Simulation summary

- Zr6CoSe2 (P31m), neutral Co_Zr defect (14-fold site), supercell of 27 atoms: HSE06 (remark: doubtful: the cells may be in different spin or electronic states, so their differences needn't come from the stated change) density of states within about 0.4 eV of the Fermi level 0.461 states/eV per atom
- Ti3AlC (R-3m), Bi_Ti defect, 1 in every 21 substituted: r²SCAN+SOC density of states within about 0.4 eV of the Fermi level 0.729 states/eV per atom
- CaCu2Zn2 (I4/mmm): vdW-DF density of states within about 0.4 eV of the Fermi level 0.442 states/eV per atom
- TaMoS3Se (P1): HSE06 density of states within about 0.4 eV of the Fermi level 0.335 states/eV per atom